Crystal & Symmetry & Case & Method & Total magnetization of the cell [μ_B] & Maximum spin magnetic moment on a single atom [μ_B] \\
\hline
W₂CuYO₈ & P2/c & Pb replacing Cu (Pb_Cu), 1 in 4 & PBEsol+U & 1 & 0.183 \\
monoclinic indium orthoniobate & - & Er replacing Nb (Er_Nb), 1 in 4 & r2SCAN & 5 & 3.138 \\